Calculated properties

[ωB97M-V/SMD//B3LYP-D4] reaction of the OH⁻ anion with GeHF2–SiH3 (model compound for SiGe) that cleaves the Ge–Si linkage in water, 3 further explicit waters, etchant at 1 mol/L, associative path (remark: this method missed its lab check; no saddle was found, so a constrained structure stands in for it): G(TS2) − G(separated reactants) for the Ge–Si bond-breaking step at 25 °C = 81.8 kJ/mol
[ωB97M-V/C-PCM//B3LYP-D4] the aqueous cleavage of the Si-O bond of Si(OH)2-O in the ring Si(OH)2O(Si(OH)2O)3 (a cluster model of SiO2) by HF, 3 further explicit waters, etchant at 1 mol/L, associative path (remark: this method missed its lab check; in ωB97M-V/SMD it lies below a neighboring minimum, so is no barrier from that side): ΔG of TS2 vs. separated reactants (H transfer, 25 °C) = 32.9 kJ/mol, TS3 free energy referenced to the free reactants (H transfer, 25 °C) = 36.2 kJ/mol
[LC-ωPBE-D3(BJ)/SMD//B3LYP-D4] aqueous reaction of water with Si(OH)3-NHSiH3 (a model cluster for silicon nitride) that breaks the Si–N bond with the help of H2PO4⁻, 3 further explicit waters, etchant at 1 mol/L, associative path (remark: this method missed its lab check; in ωB97M-V/SMD it lies below a neighboring minimum, so is no barrier from that side): ΔG of TS2 vs. separated reactants (H transfer, 25 °C) = 27.9 kJ/mol
[r²SCAN-D4/SMD//B3LYP-D4] H3PO4-assisted hydrolysis of the B-O bond in BF2-OSi(OH)3 (a borosilicate glass cluster model) in aqueous solution, 3 further explicit waters, etchant at 1 mol/L, associative path (remark: this method missed its lab check; in ωB97M-V/SMD it lies below a neighboring minimum, so is no barrier from that side): Gibbs free energy of TS2 (2 H transfers) relative to the separated reactants at 25 °C = -30.0 kJ/mol
[r²SCAN-D4/SMD//B3LYP-D4] H3PO4-assisted hydrolysis of the B-O bond in B(OH)2-OSi(OH)3 (a borosilicate glass cluster model) in aqueous solution, 3 further explicit waters, etchant at 1 mol/L, associative path (remark: this method missed its lab check; in ωB97M-V/SMD it lies below a neighboring minimum, so is no barrier from that side): Gibbs free energy of TS2 (2 H transfers) relative to the separated reactants at 25 °C = 38.5 kJ/mol, G_rel of the 3rd TS (B-O bond-breaking step, T = 25 °C, zero at isolated reactants) = 47.1 kJ/mol
[LC-ωPBE-D3(BJ)/SMD//B3LYP-D4] water-induced Ge–Cl scission in Ge(OH)3-Cl under aqueous conditions, 3 further explicit waters, in pure water, associative path (remark: this method missed its lab check; in ωB97M-V/SMD it lies below a neighboring minimum, so is no barrier from that side): ΔG of TS2 vs. separated reactants (H transfer, 25 °C) = 19.1 kJ/mol
[r²SCAN-D4/SMD//B3LYP-D4] wet-etch step in which aqueous F⁻ breaks the Si-N bond of the SiCN cluster model Si(NH2)3-NHCH3, 3 further explicit waters, etchant at 1 mol/L, associative path (remark: this method missed its lab check; in ωB97M-V/SMD it lies below a neighboring minimum, so is no barrier from that side): ΔG of TS2 vs. separated reactants (H transfer, 25 °C) = 33.4 kJ/mol
[PBE0-D3(BJ)/SMD//B3LYP-D4] wet-etch step in which aqueous F⁻ breaks the Si-N bond of the SiCN cluster model Si(NH2)3-N(CH3)2, 3 further explicit waters, etchant at 1 mol/L, associative path (remark: this method missed its lab check; in ωB97M-V/SMD it lies below a neighboring minimum, so is no barrier from that side): ΔG of TS2 vs. separated reactants (H transfer, 25 °C) = 49.0 kJ/mol
[LC-ωPBE-D3(BJ)/SMD//B3LYP-D4] aqueous Si–N cleavage of the Si(NHSiH3)2(OH)-NHSiH3 cluster model of SiN_x with water as the reactant and HF as the promoter, 3 further explicit waters, etchant at 1 mol/L, associative path (remark: this method missed its lab check; in ωB97M-V/SMD it lies below a neighboring minimum, so is no barrier from that side): ΔG(separated reactants → TS2) for Si–N bond cleavage with transfer of hydrogen at 25 °C = 46.2 kJ/mol
[r²SCAN-D4/SMD//B3LYP-D4] splitting of SiH2(GeH3)-GeH3 (model cluster for SiGe) at its Si–Ge bond by the OH⁻ anion together with the N(CH3)4⁺ cation in aqueous medium, 3 further explicit waters, etchant at 1 mol/L, its parts already together, associative path (remark: this method missed its lab check; no saddle was found, so a constrained structure stands in for it): G(TS2) − G(separated reactants) for the Si–Ge bond-breaking step at 25 °C = 37.5 kJ/mol
[r²SCAN-D4/SMD//B3LYP-D4] Si-O cleavage by aqueous HF/HCl in a Si(OSiH3)2(OH)-OSiH3 cluster representing SiO2, 3 further explicit waters, etchant at 1 mol/L, its parts already together, associative path (remark: this method missed its lab check; in ωB97M-V/SMD it lies below a neighboring minimum, so is no barrier from that side): ΔG of TS2 vs. separated reactants (H transfer, 25 °C) = 39.1 kJ/mol
[PBE0-D3(BJ)/SMD//B3LYP-D4] Si–N bond cleavage in Si(NH2)3-NH2 (a silicon nitride cluster model) by OH⁻ with N(CH3)4⁺ in aqueous solution, 3 further explicit waters, etchant at 1 mol/L, its parts already together, associative path (remark: this method missed its lab check; in ωB97M-V/SMD it lies below a neighboring minimum, so is no barrier from that side): ΔG of TS2 vs. separated reactants (H transfer, 25 °C) = 35.1 kJ/mol
[ωB97M-V/SMD//B3LYP-D4] the aqueous cleavage of the Si-O bond of Si(NHSiH3)(OSiH3)(OH)-OSiH3 (a cluster model of silicon oxynitride) by H3PO4, 3 further explicit waters, etchant at 1 mol/L, associative path (remark: this method missed its lab check; in ωB97M-V/SMD it lies below a neighboring minimum, so is no barrier from that side): Gibbs free energy of TS2 (2 H transfers) relative to the separated reactants at 25 °C = 55.9 kJ/mol
[LC-ωPBE-D3(BJ)/SMD//B3LYP-D4] aqueous cleavage of the Si-B bond of SiH2(OH)-BH3⁻ (a cluster model of boron-doped silicon) by HF, 3 further explicit waters, etchant at 1 mol/L, direct path with no adduct (remark: this method missed its lab check; no saddle was found, so a constrained structure stands in for it): Gibbs energy of the second transition state relative to the separated reactants (Si-F forms and Si-B breaks, 25 °C) = 47.1 kJ/mol
[PBE0-D3(BJ)/SMD//B3LYP-D4] B-N bond breaking by acid hydrolysis (H3O⁺, aqueous) in the B(OH)2-NHSiH3 cluster model of SiBN, 3 further explicit waters, etchant at 1 mol/L, associative path (remark: this method missed its lab check; in ωB97M-V/SMD it lies below a neighboring minimum, so is no barrier from that side): ΔG of TS2 vs. separated reactants (H transfer, 25 °C) = 20.4 kJ/mol
[r²SCAN-D4/SMD//B3LYP-D4] aqueous cleavage of the Si-As bond of SiH2(OH)-AsH2 (a cluster model of arsenic-doped silicon) by water, 3 further explicit waters, in pure water, direct path with no adduct (remark: this method missed its lab check; in ωB97M-V/SMD it lies below a neighboring minimum, so is no barrier from that side): ΔG of TS2 vs. separated reactants (H transfer, 25 °C) = 33.3 kJ/mol
[ωB97M-V/SMD//B3LYP-D4] HF-induced Si–H bond breaking in the silicon model cluster SiH(SiH3)2–H in water, 3 further explicit waters, etchant at 1 mol/L, associative path (remark: this method missed its lab check; in ωB97M-V/SMD it lies below a neighboring minimum, so is no barrier from that side): Gibbs free energy ΔG at 25 °C of the second transition state, in which the Si–H bond breaks and hydrogen is transferred, referenced to infinitely separated reactants = 81.8 kJ/mol
[LC-ωPBE-D3(BJ)/SMD//B3LYP-D4] Si–Cl bond cleavage by F⁻ in Si(SiH3)3–Cl (a cluster model of halogen-etched silicon) in aqueous solution, 2 further explicit waters, etchant at 1 mol/L, associative path (remark: this method missed its lab check; no saddle was found, so a constrained structure stands in for it): G(TS2) − G(separated reactants) for the Si–Cl bond-breaking step at 25 °C = 17.2 kJ/mol
[PBE0-D3(BJ)/SMD//B3LYP-D4] NH3-mediated Si–N bond cleavage in the Si(NH2)3-NHSiH3 cluster model of SiN_x in water, 3 further explicit waters, etchant at 1 mol/L, associative path (remark: this method missed its lab check; in ωB97M-V/SMD it lies below a neighboring minimum, so is no barrier from that side): ΔG of TS2 vs. separated reactants (H transfer, 25 °C) = 83.9 kJ/mol
[ωB97M-V/C-PCM//B3LYP-D4] HF-induced splitting of Si(CH3)2(NH2)-NHSiH3 (SiCN model cluster) at its Si–N bond under aqueous conditions, 3 further explicit waters, etchant at 1 mol/L, associative path (remark: this method missed its lab check; in ωB97M-V/SMD it lies below a neighboring minimum, so is no barrier from that side): ΔG of TS2 vs. separated reactants (H transfer, 25 °C) = 34.8 kJ/mol
[PBE0-D3(BJ)/SMD//B3LYP-D4] Si–Br bond cleavage in SiH3-Br by F⁻ in aqueous solution, 3 further explicit waters, etchant at 1 mol/L, associative path (remark: this method missed its lab check; no saddle was found, so a constrained structure stands in for it): G(TS2) − G(separated reactants) for the Si–Br bond-breaking step at 25 °C = -12.5 kJ/mol
[LC-ωPBE-D3(BJ)/SMD//B3LYP-D4] reaction Si(OH)3-OSiH3 + CH3COOH (aq, Si-O cleavage, SiO2 cluster model), 3 further explicit waters, etchant at 1 mol/L, associative path (remark: this method missed its lab check; in ωB97M-V/SMD it lies below a neighboring minimum, so is no barrier from that side): ΔG(separated reactants → TS2) for Si–O bond cleavage with transfer of hydrogen at 25 °C = 77.2 kJ/mol
[r²SCAN-D4/SMD//B3LYP-D4] the aqueous oxidation of the Ge-Si bond of Ge(OSiH3)(SiH3)2-SiH3 (a cluster model of SiGe under its native oxide) by H2O2, 3 further explicit waters, etchant at 1 mol/L, multistep oxidation (remark: this method missed its lab check; no saddle was found, so a constrained structure stands in for it): G(TS2) − G(separated reactants) for the Ge–Si bond-breaking step at 25 °C = 75.6 kJ/mol
[r²SCAN-D4/SMD//B3LYP-D4] splitting of the silicon model compound Si(SiH3)2(OH)-SiH3 at the Si-Si bond by the HF2⁻ anion in water, 3 further explicit waters, etchant at 1 mol/L, associative path (remark: this method missed its lab check; no saddle was found, so a constrained structure stands in for it): ΔG(TS2, Si–Si cleavage) vs. separated reactants at 25 °C = 75.0 kJ/mol
[DLPNO-CCSD(T)/CBS//B3LYP-D4 plus ωB97M-V/SMD solvation] reaction of the OH⁻ anion with Ga(OH)2(H2O)–AsH2 (model compound for GaAs) that cleaves the Ga–As linkage in water, 1 further explicit water, etchant at 1 mol/L, hydrolysis (remark: this method missed its lab check; in ωB97M-V/SMD it lies below a neighboring minimum, so is no barrier from that side; includes the metal's uptake of water; the metal may hold too few waters; with so few waters the separated reactants lie too high, so the etchant seems too reactive): ΔG of TS2 vs. separated reactants (H transfer, 25 °C) = 5.8 kJ/mol
[ωB97M-V/C-PCM//B3LYP-D4] reaction of the HF2⁻ anion with In(OH)F(H2O)–OIn(OH)2(H2O) (model compound for In2O3) that cleaves the In–O linkage in water, 3 further explicit waters, etchant at 1 mol/L, a path on which the metal first binds the new group (remark: this method missed its lab check; in ωB97M-V/SMD it lies below a neighboring minimum, so is no barrier from that side; includes the metal's uptake of water; the metal may hold too few waters; forms with a further bridge, which can be much lower, were left out): G(TS2) − G(separated reactants) for the In–O bond-breaking step at 25 °C = -76.3 kJ/mol
[LC-ωPBE-D3(BJ)/SMD//B3LYP-D4] the aqueous cleavage of the Si-N bond of Si(NHSiH3)(OH)2-NHSiH3 (a cluster model of silicon nitride) by water (helped by H3PO4), 3 further explicit waters, etchant at 1 mol/L, associative path (remark: this method missed its lab check; in ωB97M-V/SMD it lies below a neighboring minimum, so is no barrier from that side): ΔG of TS2 vs. separated reactants (H transfer, 25 °C) = 24.4 kJ/mol
[ωB97M-V/SMD//B3LYP-D4] neutral aqueous hydrolysis of GeH(OH)2–SiH3 (a cluster mimicking SiGe) at the Ge–Si bond, 3 further explicit waters, in pure water, direct path with no adduct (remark: this method missed its lab check; in ωB97M-V/SMD it lies below a neighboring minimum, so is no barrier from that side): Gibbs free energy of TS2 (2 H transfers) relative to the separated reactants at 25 °C = 156.0 kJ/mol
[ωB97M-V/C-PCM//B3LYP-D4] aqueous-phase Si–O bond scission via O-attack of NH2OH on the SiO2 model cluster Si(OH)3-OSiH3, 3 further explicit waters, etchant at 1 mol/L, associative path (remark: this method missed its lab check; in ωB97M-V/SMD it lies below a neighboring minimum, so is no barrier from that side): ΔG of TS2 vs. separated reactants (H transfer, 25 °C) = 88.2 kJ/mol, G_rel of the 3rd TS (Si-O bond-breaking step, T = 25 °C, zero at isolated reactants) = 84.9 kJ/mol
[r²SCAN-D4/SMD//B3LYP-D4] aqueous-phase oxidation of GeH(SiH3)F-SiH3 (a model cluster for SiGe) with H2O2 at the Ge-Si bond, 3 further explicit waters, etchant at 1 mol/L, multistep oxidation (remark: this method missed its lab check; no saddle was found, so a constrained structure stands in for it): G(TS2) − G(separated reactants) for the Ge–Si bond-breaking step at 25 °C = 86.4 kJ/mol
[PBE0-D3(BJ)/SMD//B3LYP-D4] splitting of Si(OH)3-OH at its Si-O bond by HF with water as the solvent, 3 further explicit waters, etchant at 1 mol/L, associative path (remark: this method missed its lab check; in ωB97M-V/SMD it lies below a neighboring minimum, so is no barrier from that side): ΔG of TS2 vs. separated reactants (H transfer, 25 °C) = 28.2 kJ/mol
[LC-ωPBE-D3(BJ)/SMD//B3LYP-D4] aqueous cleavage of the Si-As bond of SiH2(OH)-AsH2 (a cluster model of arsenic-doped silicon) by OH⁻, 3 further explicit waters, etchant at 1 mol/L, associative path (remark: this method missed its lab check; in ωB97M-V/SMD it lies below a neighboring minimum, so is no barrier from that side): G(TS2) − G(separated reactants) for the Si–As bond-breaking step at 25 °C = 9.0 kJ/mol